Simulation summary

We ran r²SCAN+rVV10 on MgH2Cl2 (C2/m) and found that its in-plane electron effective mass is 0.39 m_0, its electron DOS effective mass is 0.50 m_0, its effective density of states at the conduction band edge at 300 K is 9e+18 per cm³, its energy offset of the second conduction band from the first is 0.97 eV, its mh* is 4.1 m_0 and its in-plane hole effective mass is 3.8 m_0.

When BiSe₂ (C2/m, #12) is calculated with r²SCAN+rVV10, the in-plane electron effective mass is 0.59 m_0, the electron DOS effective mass is 0.73 m_0, the effective density of states at the conduction band edge at 300 K is 1.5e+19 per cm³, the energy offset of the second conduction band from the first is 1.36 eV, the mh* is 0.67 m_0 and the in-plane hole effective mass is 0.55 m_0.

We ran r²SCAN+rVV10 on C₁₆H₁₈Cs₂N₄O₁₂V₂ (P1̄, #2) and found that its in-plane electron effective mass is 0.82 m_0, its electron DOS effective mass is 2.2 m_0, its effective density of states at the conduction band edge at 300 K is 8e+19 per cm³, its energy offset of the second conduction band from the first is 0.80 eV, its mh* is 3.1 m_0 and its in-plane hole effective mass is 2.7 m_0.

We ran r²SCAN+rVV10 on Sn₃CaS₄ (Pm, #6) and found that its in-plane electron effective mass is 0.20 m_0, its electron DOS effective mass is 0.36 m_0, its effective density of states at the conduction band edge at 300 K is 5.4e+18 per cm³, its energy offset of the second conduction band from the first is 0.44 eV, its mh* is 0.21 m_0 and its in-plane hole effective mass is 0.17 m_0.

When C₉H₆EuN₃O₇ (P1̄, #2) is calculated with r²SCAN+rVV10, the in-plane electron effective mass is 9.5 m_0, the electron DOS effective mass is 8.7 m_0, the effective density of states at the conduction band edge at 300 K is 6.5e+20 per cm³, the energy offset of the next same-spin conduction band is 0.01 eV, the exchange splitting between the conduction band minima of the two spin channels is 2.18 eV and the mh* is 9.9 m_0.

We ran r²SCAN+rVV10 on RbN₅ (Pmmn, #59) and found that its in-plane electron effective mass is 3.2 m_0, its electron DOS effective mass is 9.5 m_0, its effective density of states at the conduction band edge at 300 K is 7.4e+20 per cm³, its energy offset of the second conduction band from the first is 0.10 eV, its mh* is 3.9 m_0 and its in-plane hole effective mass is 3.6 m_0.

We ran r²SCAN+rVV10 on BiHgO2Cl (P21/m) and found that its in-plane electron effective mass is 1.6 m_0, its electron DOS effective mass is 1.2 m_0, its effective density of states at the conduction band edge at 300 K is 3.3e+19 per cm³, its energy offset of the second conduction band from the first is 1.02 eV, its mh* is 3.5 m_0 and its in-plane hole effective mass is 2.8 m_0.

We ran r²SCAN+rVV10 on NaInGeS3 (P21/m) and found that its in-plane electron effective mass is 0.36 m_0, its electron DOS effective mass is 0.98 m_0, its effective density of states at the conduction band edge at 300 K is 2.5e+19 per cm³, its energy offset of the second conduction band from the first is 0.76 eV, its mh* is 0.92 m_0 and its in-plane hole effective mass is 0.63 m_0.

When HfRbH₂Cl₈ (P1̄, #2) is calculated with r²SCAN+rVV10, the in-plane electron effective mass is 12 m_0, the electron DOS effective mass is 7.9 m_0, the effective density of states at the conduction band edge at 300 K is 5.5e+20 per cm³, the energy offset of the next same-spin conduction band is 3.56 eV, the exchange splitting between the conduction band minima of the two spin channels is 3.57 eV and the mh* is 11 m_0.

When ZrSeS₂ (P2₁/m, #11) is calculated with r²SCAN+rVV10, the in-plane electron effective mass is 0.58 m_0, the electron DOS effective mass is 1.2 m_0, the effective density of states at the conduction band edge at 300 K is 3.2e+19 per cm³, the energy offset of the second conduction band from the first is 0.40 eV, the mh* is 0.51 m_0 and the in-plane hole effective mass is 0.35 m_0.

We ran r²SCAN+rVV10 on P₂Te₄O₁₃ (P2₁/c, #14) and found that its in-plane electron effective mass is 7.7 m_0, its electron DOS effective mass is 5.7 m_0, its effective density of states at the conduction band edge at 300 K is 3.4e+20 per cm³, its energy offset of the second conduction band from the first is 0.00 eV, its mh* is 2.7 m_0 and its in-plane hole effective mass is 2.1 m_0.

When TiLiI₄ (P2/m, #10) is calculated with r²SCAN+U+rVV10, the in-plane electron effective mass is 6.9 m_0, the electron DOS effective mass is 6.0 m_0, the effective density of states at the conduction band edge at 300 K is 3.7e+20 per cm³, the energy offset of the next same-spin conduction band is 0.00 eV, the exchange splitting between the conduction band minima of the two spin channels is 0.64 eV and the mh* is 2.3 m_0.

We ran r²SCAN+rVV10 on Re₂KO₄F₇ (P2/c, #13) and found that its in-plane electron effective mass is 4.3 m_0, its electron DOS effective mass is 5.8 m_0, its effective density of states at the conduction band edge at 300 K is 3.5e+20 per cm³, its energy offset of the second conduction band from the first is 0.00 eV, its mh* is 5.8 m_0 and its in-plane hole effective mass is 11 m_0.

We ran r²SCAN+rVV10 on Ra(PF6)2 (P1) and found that its in-plane electron effective mass is 0.57 m_0, its electron DOS effective mass is 0.64 m_0, its effective density of states at the conduction band edge at 300 K is 1.3e+19 per cm³, its energy offset of the second conduction band from the first is 1.54 eV, its mh* is 19 m_0 and its in-plane hole effective mass is 13 m_0.

When NaBr·H2O (Pmma) is calculated with r²SCAN+rVV10, the in-plane electron effective mass is 0.42 m_0, the electron DOS effective mass is 0.39 m_0, the effective density of states at the conduction band edge at 300 K is 6.2e+18 per cm³, the energy offset of the second conduction band from the first is 1.37 eV, the mh* is 2.9 m_0 and the in-plane hole effective mass is 2.9 m_0.

We ran r²SCAN+rVV10 on ZrGeCl₆ (C2/m, #12) and found that its in-plane electron effective mass is 1.2 m_0, its electron DOS effective mass is 3.5 m_0, its effective density of states at the conduction band edge at 300 K is 1.6e+20 per cm³, its energy offset of the second conduction band from the first is 0.15 eV, its mh* is 0.57 m_0 and its in-plane hole effective mass is 0.40 m_0.